crystal	space group	case	functional	remark	result
reaction Ru(acac)2(CO)2* + O* → Ru(acac)(CO)2* + CH3C(O)2CHC(CH3)O* on Ru(0001) precovered with 7.5 O per nm²	-	1.59 nm² cell, acac: acetylacetonate	harmonic transition-state theory on RPBE//rev-vdW-DF2	the barrier may be too low, as DFT didn't follow the whole path; DFT didn't follow the whole path; may be too fast, as any rise to the separated fragments isn't counted	base-10 logarithm of the per-site forward rate constant in s⁻¹ at 200 °C and unit coverages -12.3; base-10 logarithm of the per-site forward rate constant in s⁻¹ at 300 °C and unit coverages -7.8; base-10 logarithm of the per-site forward rate constant in s⁻¹ at 400 °C and unit coverages -4.7
beta-silicon nitride	-	Ag-on-Si substitution, charge +1, spin 2, about Cs symmetry, nucleus: Si with 4 N at 1.69 to 1.74 Å, 3.6 Å from the atom with the most spin, mean of 2 alike	PBEsol on HSE06 geometries	the ground state is unsure	integrated spin magnetization in the atom's Voronoi volume 0.012 electrons
bare MgO (100) substrate	-	surface O atom (bonded to 4 Mg, and to N of the adsorbate; 0.6 Å above the adsorbate-free surface's top heavy atom) beside reacted NF3 (split into FN (on Mg and O) and 2 × F (on Mg)), θ = 0.71 nm⁻²	r2SCAN+rVV10	other products may be lower	O-Mg bond length (min) 2.30 Å; d_max(O–Mg) 2.46 Å; surface–adsorbate O–N bond length 1.22 Å
tetragonal STO	I4/mcm	Pd-on-Ti substitution, charge -2, spin 1, about Ci symmetry, nucleus: Ti with 6 O at 1.80 to 2.02 Å, 3.89 Å from the atom with the most spin, mean of 2 alike	hybrid DFT (HSE06)	some of the distortion may be the host's own	integrated spin magnetization in the atom's Voronoi volume 0.026 electrons; s-projected spin magnetization within the atom's PAW sphere 0.002 electrons; local p-channel spin population (PAW-sphere projection) 0.003 electrons; integrated d spin density inside the atomic PAW sphere 0.027 electrons
Si–H bond-breaking reaction of the model silicon cluster SiH(SiH3)(OH)-H with OH⁻ in water	-	3 added explicit waters, c(etchant) = 1 mol/L, along the associative path	PBE0-D3(BJ)/SMD//B3LYP-D4	this method missed its lab check; the change with temperature is unreliable	decadic logarithm of the Eyring–Polanyi rate per bond in s⁻¹ at 80 °C with etchant at 1 mol dm⁻³ 4.7
clean monoclinic HfO2(001)	-	ordered monolayer of the sulfonic acid C10H5F17O3S (R-SO3H → RSO3* + H*, R = 1H,1H,2H,2H-perfluorodecyl, H* on a surface anion), Γ = 1.9 molecules nm⁻², 1/cell	rev-vdW-DF2	this kind of calculation missed its lab check; such changes were mostly too negative; the surface may rebuild to a lower form; includes a rearrangement of the surface	Φ_coated − Φ_uncoated (step in E_vac at zero band bending) -0.32 eV
amorphous In-Ga-Zn oxide (In:Ga:Zn = 2:1:3)	-	O atom (bonded to 2 In and 1 Ga; 2.81 Å from the defect) at an O vacancy holding one H (charge +1; as H on metal; the missing O was bonded to 2 In and 2 Zn; nearest metals Zn at 2.0 Å, In at 2.3 Å, In at 2.3 Å, Zn at 3.0 Å and Zn at 3.1 Å)	LAK on r2SCAN geometries	such values missed their lab check; a learned potential made the glass	¹⁷O quadrupole coupling C_Q (eQV_zz/h) 3.52 MHz
transition state of carbon in-diffusion at the Al–Ru-terminated RuAl(110) surface	-	1.3 carbon atoms nm⁻², on the path linking the energetically preferred shallow (≤ 2.15 Å) and deeper (2.15–4.3 Å) subsurface positions	rev-vdW-DF2	-	maximum host-atom displacement 0.87 Å; strain energy in the host matrix 2.13 eV
surface obtained by adding 1.2 H atoms per nm² to bare Al(111)	-	recoil ejection of AlH from the surface, kick along the outward normal to the group AlH as a whole, which has 9 Al-Al and 2 H-Al bonds to the surface and whose Al lies 0.86 Å below the highest atom, 0.83 nm² cell at 0 K	r2SCAN+rVV10 on r2SCAN geometries	the same calculation in r2SCAN missed its lab check on differences between elements' cohesive energies	frozen-fragment dissociation energy for loss of neutral AlH 3.73 eV
Hf0.75Zr0.25O2 with the monoclinic P21/c structure and 3.12% cationic substitution by Ge	-	relaxed lattice parameters and positions (zero stress), one Hf23Zr8GeO64 SQS, no configurational averaging	r2SCAN+rVV10	-	⟨Z*⟩ of Ge 4.45 e; ⟨Z*⟩ of Hf 5.15 e; ⟨Z*⟩ of Zr 5.24 e; ⟨Z*⟩ of O -2.58 e
the gas-phase dissociative electron attachment e⁻ + ZrF4(PH3) → ZrF3(PH3) + F⁻	-	-	CCSD(T)//ωB97X-D3(BJ)	not checked against measurements	thermochemical reaction threshold ΔE(0 K) 3.44 eV
AgCl (100) surface	-	reaction AgI* → Ag vacancy + AgI(g) at a top Ag atom (originally bonded to 4 Cl), A = 1.81 nm² per surface cell	HSE06-D3(BJ)//r2SCAN+rVV10	not checked against measurements; the whole slab distorted, so it may not be the real surface	E_des of the etch product 3.03 eV